compound  theory  result
P3121 GaPO4(10-10) on R-3 ZnPtF6(01-12)  r2SCAN+rVV10 with HSE06 band edges  valence band discontinuity ΔEv (positive if higher in GaPO4) -0.761 eV; conduction band discontinuity ΔEc (positive if higher in GaPO4) 1.68 eV
P2_13 CoSi(100)/Amm2 BaTiO3(100) interface  r2SCAN+rVV10  shortest interatomic distance across the interface 1.70 Å; interface dipole 0.341 eV